Calculated properties

Calculations on beta-HgB4O7 with DFT-r2SCAN yield a modulus of elasticity in shear of 89 GPa and a Young's modulus of elasticity of 221 GPa. With DFT-r2SCAN, we obtain for SnSc4S3 in Pnnm a modulus of elasticity in shear of 44 GPa and a Young's modulus of elasticity of 114 GPa. With r2SCAN+rVV10, we obtain for ordered Hg0.8Cd0.2Te in P3m1 a modulus of elasticity in shear of 13 GPa and a Young's modulus of elasticity of 35 GPa. Measurements on Hg0.8Cd0.2Te (alloy, F-43m) find a Young's modulus of 48.1 GPa (single crystal, (111) face, Bridgman-grown). With DFT-r2SCAN, we obtain for PtMn4B4 in Immm a modulus of elasticity in shear of 152 GPa and a Young's modulus of elasticity of 364 GPa. With DFT-r2SCAN, we obtain for ordered Hg0.25Zn0.75SiAs2 in P222_1 a modulus of elasticity in shear of 45 GPa and a Young's modulus of elasticity of 111 GPa. With r2SCAN+rVV10, we obtain for Sb5AsTe3 in P3m1 a modulus of elasticity in shear of 24 GPa and a Young's modulus of elasticity of 58 GPa. With DFT-r2SCAN, we obtain for CaYNiGa3 in Pmmn a modulus of elasticity in shear of 37 GPa and a Young's modulus of elasticity of 93 GPa. Calculations on (VO)2(SO4)2·H2O in P-1 with r2SCAN+U+rVV10 yield a modulus of elasticity in shear of 30 GPa and a Young's modulus of elasticity of 73 GPa.